ZrNb2(101) surface (I4/mmm, no. 139)
functional: r²SCAN
work function: 3.6 eV

HfTa2B4(017) surface (Immm, no. 71)
functional: r²SCAN
work function: 4.2 eV

Fe3Al3Sn2 (P-1), (001) surface
functional: r²SCAN
work function: 4.3 eV

PrNiSn2 (Cmcm), (110) surface, no spin
functional: r²SCAN
work function: 3.4 eV

TaV3C(203) surface (Pnma, no. 62)
functional: r²SCAN
work function: 4.1 eV

Mo4Cr5(301) surface (I4/mmm, no. 139), ISPIN = 1
functional: r²SCAN
work function: 4.6 eV

Ti2TcCo(311) surface (Fm-3m, no. 225)
functional: r²SCAN
work function: 3.6 eV

Hf5ZrN6(201) surface (C2/m, no. 12)
functional: r²SCAN
work function: 2.4 eV

Sc4GaS2(130) surface (Cmcm, no. 63)
functional: r²SCAN
work function: 3.4 eV

Ti3Pd7 (P4/mmm), (111) surface
functional: r²SCAN
work function: 4.4 eV

Ba3Ru2O9(01-12) surface (R-3c, no. 167)
functional: r²SCAN
work function: 4.8 eV

BiPdTe(100) surface (P2_13, no. 198)
functional: r2SCAN+rVV10
work function: 4.5 eV

MnGa26N27(100) surface (Fm-3m, no. 225)
functional: r²SCAN
work function: 3.5 eV

Zr5Al3(321) surface (I4/mcm, no. 140)
functional: r²SCAN
work function: 3.9 eV
experimental value: Zr5Al3 (phase not stated): work function = 3 eV (1550 K, approximate)

Sc4In2O(001) surface (I4/mmm, no. 139)
functional: r²SCAN
work function: 3.6 eV

Pd2Ag(101) surface (I4/mmm, no. 139)
functional: r²SCAN
work function: 4.8 eV

La3Pt4Zn4(114) surface (Immm, no. 71)
functional: r²SCAN
work function: 3.3 eV

Heusler PrAu2In(110) surface
functional: PBEsol
work function: 3.5 eV

Hf2OsRh(111) surface (Fm-3m, no. 225)
functional: r²SCAN
work function: 3.7 eV

La5Al2 (Ibam), (101) surface
functional: r²SCAN
work function: 3.0 eV

Fe10AlB3(111) surface (Fm-3m, no. 225)
functional: r²SCAN
work function: 4.1 eV

cubic perovskite BaMoO3(211) surface (Pm-3m, no. 221)
functional: r²SCAN
work function: 3.3 eV

Hf2ZrN(010) surface (Cmmm, no. 65)
functional: r²SCAN
work function: 3.5 eV

Pt2CuIn(111) surface (P4/mmm, no. 123)
functional: r²SCAN
work function: 4.9 eV